Computed values

PBEsol at r²SCAN's lattice predicts that a La_{Al}-C_{Al} pair in corundum (alumina) (defect charge -2, C1 point symmetry) has a mean C–O distance (defect C to 2 O neighbours) of 1.422 angstrom.